Simulation summary

Q: What does rev-vdW-DF2//r²SCAN+rVV10 give for the reaction O-Mn(iPr-amd)* + H2 → O-MnH* + HiPr-amd (co-reactant's ligand exchange; following O-H* + Mn(iPr-amd)2 → O-Mn(iPr-amd)* + HiPr-amd; the grafted Mn is bonded to one O and one OH of the surface; iPr-amd = N,N'-diisopropylacetamidinato) on α-cristobalite SiO2(101) with 4.9 single silanols per nm² (1.63 nm² cell) (remark: not checked against measurements)?
A: The energy of adsorption before reaction, with negative values for bound states is -0.05 eV, the E(separated products) − E(separated reactants) is 1.46 eV, the ΔE_rxn from the separated reactants to the adsorbed products, prior to desorption is 0.06 eV and the E_des of the gaseous product is 1.40 eV.

Task: estimate the HSE06 ΔSCF on r²SCAN+rVV10 geometries result for an N atom (in C9H17N2Zr; bonded to 2 C and Zr; one of 2 alike) of the adsorbed product of the step O-H* + ZrCp(NMe2)3 → O-Zr(C5H5)(NMe2)2* + HNMe2 on hydroxylated α-Al2O3(0001) (15.3 bridging OH/nm²) (adsorbed at an areal density of 0.73/nm²) (remark: not checked against measurements; the product may have lower forms).
Answer: ΔBE N 1s vs. isolated ZrCp(NMe2)3 molecule (N bonded to 2 C and Zr, 3-atom average) -1.59 eV

Task: estimate the HSE06 result for an O vacancy near the Si4O5N2-on-Si(001) interface after F addition to the defect (at a depth of 0.6 Å in amorphous Si4O5N2 from interface 1) (remark: one site in one model).
Answer: total spin magnetisation in charge state -1 0.00 μ_B, d_min of the F atom (bond to Si, q = -1) 1.575 Å and q_IAO(F), charge state -1 -0.54 e

Task: estimate the r²SCAN+rVV10 result for the band of the symmetric Ge-H stretch of GeH2 bonded to two Ge (one mode per cell) at the reacting site after the step Ge2H6(g) → Ge2H5* + H* (at the two atoms of one dimer (bare Si and bare Ge)) on silicon (001) (clean, 2x1 reconstruction) (slab model with a cell area of 2.4 nm²) (remark: not checked against measurements; the product may have lower forms).
Answer: IR intensity per cell with the field normal to the surface 20 km/mol

Task: estimate the LAK on r²SCAN geometries result for a Ga atom (bonded to 5 O; 4.00 Å from the defect) at an O vacancy holding one H (charge -1; as H on metal; the missing O was bonded to 3 Ga; nearest metals Ga at 1.4 Å, Ga at 1.7 Å, Ga at 2.1 Å, Ga at 3.1 Å and Ga at 3.5 Å) in amorphous Ga2O3 (remark: such values missed their lab check; a learned potential made the glass; metals trap two of the electrons).
Answer: ⁷¹Ga C_Q 16.6 MHz

Q: What does ωB97M-V/SMD//B3LYP-D4 with 12 explicit outer waters plus a DLPNO-CCSD(T) correction found without them give for the aqueous equilibrium [Pt(OH)4(H2O)2] + HSO4⁻ + H⁺ ⇌ [Pt(SO4)(OH)2(H2O)3] + H2O (ligand, in any protonation state: sulfate) (remark: not checked against measurements, and ωB97M-V/SMD's mean absolute error on binding constants is 2.5 log units)?
A: The logarithmic equilibrium constant log K at 25 °C is 5.0.

Task: estimate the PBEsol on r²SCAN geometries result for the In_W defect in W2C (P-31m) (rich limits from the elemental reference phases or the onset of spontaneous vacancy formation, neglecting secondary compound phases) (remark: not checked against measurements).
Answer: dissolution energy of In from bulk In (W-rich) 2.82 eV and dissolution energy of In from bulk In (C-rich) 2.71 eV

Q: What does ωB97M-V/SMD//B3LYP-D4 give for aqueous Si-Ge scission with F⁻ as the etching species (Si(GeH3)(OH)2-GeH3 cluster for SiGe) (1 M etchant, 4 more waters treated explicitly, associative channel) (remark: this method missed its lab check; ωB97M-V's barriers for Ge and SiGe are far above those from measured etch rates)?
A: The electronic part (gas phase) of the Gibbs activation barrier at 25 °C is -118.8 kJ/mol, the continuum solvation component of the Gibbs free energy barrier at 25 °C is 80.2 kJ/mol, the ΔZPE term of the free-energy barrier ΔG‡ at 25 °C is 10.5 kJ/mol, the thermal enthalpy contribution to the Gibbs free energy of activation at 25 °C is -2.3 kJ/mol and the entropic component of the activation free energy (−TΔS, 25 °C) is 60.3 kJ/mol.